Calculated properties

With AM05, we obtain for tetragonal TiAg (P4/mmm) a density of states within about 0.4 eV of the Fermi level of 1.237 states/eV per atom.
Calculations on orthorhombic MnAu₅ (Pmmn) (magnetic moments reversed on every other (010) plane) with DFT-PBEsol yield a density of states within about 0.4 eV of the Fermi level of 0.370 states/eV per atom, a largest spin moment on one atom of 3.985 μB and an energy relative to the ferromagnetic start of 12.17 meV per Mn atom.
Calculations on FeAlSn (I4mm) (+0.75% biaxial strain in the (001) plane) with LAK (remark: doubtful) yield a volume of 17.2 Å³/atom.
Calculations on tetragonal Hf₃Ge₂ (P4/mbm) ([001]–[110] shear strain: +4.5%) with MS1 yield a density of states within about 0.2 eV of the Fermi level of 0.699 states/eV per atom.
Calculations on PbSiO3 (Pmmn) with r2SCANh yield a calculated band gap of 4.53 eV.
Calculations on tetragonal Fe₅AlSi₄ (P4/mmm) with PET-OMat-S (machine-learned potential) yield a formation energy of -0.49 eV/atom.
With rev-vdW-DF2, we obtain for tetragonal Nb₅Te₂ (I4/mmm) (+2% (001) biaxial strain, out-of-plane dimension fixed) (remark: doubtful) an energy relative to the unstrained cell of 11.75 meV/atom.
Calculations on C2H4O2SSe (Pc) (at 6 GPa) with rVV10 yield a lowest optical phonon at the zone centre (negative if imaginary) of 42.08 cm⁻¹.
With MACE-MPA-0 (machine-learned potential), we obtain for orthorhombic BaRu₂Ga₅ (Immm) ((001) plane strained biaxially by +0.5%) an energy relative to the unstrained cell of 0.347 meV/atom and a mean in-plane stress, positive in tension of 0.534 GPa.
Calculations on monoclinic Cu₂In₃Sn₂ (C2/m) with DFT-r2SCAN yield a lattice constant a of 13.70 Å, a lattice constant b of 3.256 Å, a lattice constant c of 6.798 Å, a density of 7.765 g/cm³, a mean distance to the nearest neighbour of 2.790 Å and a β of the conventional cell of 91.17 °.
With DFT-PBEsol, we obtain for Mn2NiZn3 (P4/mmm) a density of states within about 0.2 eV of the Fermi level of 0.655 states/eV per atom, a spin polarisation near the Fermi level of -43.93 %, a largest spin moment on one atom of 2.814 μB, a magnetocrystalline anisotropy (positive for an easy axis) of 0.089 meV/atom, a magnetocrystalline anisotropy per volume (positive for an easy axis) of 1.148 MJ/m³ and an orbital moment of the most magnetic element of 0.013 μB.
With OFR2, we obtain for RuB (P-6m2) (+0.8% uniaxial strain along [11-20]) a density of states within about 0.2 eV of the Fermi level of 0.280 states/eV per atom, a mean Fermi velocity of 6.568 10⁵ m/s, an energy relative to the unstrained cell of 0.890 meV/atom and a uniaxial stress, positive in tension of 3.582 GPa.
Calculations on tetragonal GdCoAl₅ (P4/mmm) with LDA+U yield a density of states within about 0.2 eV of the Fermi level of 0.270 states/eV per atom, a spin polarisation near the Fermi level of 0.82 % and a largest spin moment on one atom of 6.920 μB.
With DFT-r2SCAN, we obtain for a two-dimensional crystal of In₃GaTe₄ (+1.5% uniaxial strain along the shortest lattice vector) a calculated smallest direct gap of 1.576 eV.
When CrSe (phase not stated) is measured, the ordered moment is 2.9 μB (for Cr, in the basal plane, only the component perpendicular to c; non-collinear umbrella structure, total moment is larger, neutron diffraction). With DFT-PBEsol, we obtain for orthorhombic chromium monoselenide (Cmcm) a density of states within about 0.4 eV of the Fermi level of 0.691 states/eV per atom, a spin polarisation near the Fermi level of 34.18 % and a largest spin moment on one atom of 3.077 μB.
With DFT-r2SCAN, we obtain for orthorhombic Ta₂CoAg (Pmm2) a net magnetic moment of 0.43 μB/atom.
Calculations on ScMn2B6 (Immm) (no spin) with DFT (LDA) (remark: doubtful: it includes the strain energy of another functional's geometry) yield an energy relative to the ferromagnetic start of -56.55 meV per Mn atom.
With EAM (force field), we obtain for Ti5Mg3 (Cmmm) a shear modulus (Hill average) of 29.55 GPa, a Young's modulus (Hill average) of 81.03 GPa, a Poisson's ratio (Hill average) of 0.371, a longitudinal speed of sound in a polycrystal of 6.555 km/s, a transverse speed of sound in a polycrystal of 2.967 km/s and an elastic Debye temperature of 371.3 K.
With HSE06+D3(BJ), we obtain for triclinic C₁₄H₁₂N₂O₄ (P-1) (at p = 3 GPa) a calculated smallest direct gap of 3.386 eV.
Calculations on trigonal Mo₂Pt₂Se₅Te₃ (P3m1) with DFT-HSE06 yield a density of states within about 0.4 eV of the Fermi level of 0.298 states/eV per atom.
Calculations on tetragonal Hf₅Pt₄Au (P4/mmm) with DFT-r2SCAN yield a density of states within about 0.2 eV of the Fermi level of 0.807 states/eV per atom.
With DFT-PBEsol, we obtain for tetragonal TiTa₄Co₅ (P4/mmm) a bulk modulus of 236 GPa.
Calculations on trigonal Sn₂Ti₂S₃Te₅ (P3m1) with HSE12s+SOC yield a density of states within about 0.4 eV of the Fermi level of 0.364 states/eV per atom.
With PET-OMat-S (machine-learned potential), we obtain for hexagonal Sc₃As₂Se (P6₃/mmc) (under uniaxial strain of +1.5% in the [0001] direction) an energy relative to the unstrained cell of 1.523 meV/atom and a uniaxial stress, positive in tension of 1.577 GPa.